First-principles data

amorphous-phase Na2Si2O5, reaction Na-O + H2 → Na-H + H-O of one molecule with one Na-O bond, at one 2.24 Å bond picked as typical, with the attacked Na bonded to 5 O, and the leaving O to 1 Si and 3 Na at angles of 86°, 116° and 120° to the bond, before the molecule comes by r2SCAN+rVV10 (remark: a learned potential made the glass) -> Bader charge of the attacked Na 0.88 e, Bader charge of the leaving O -1.61 e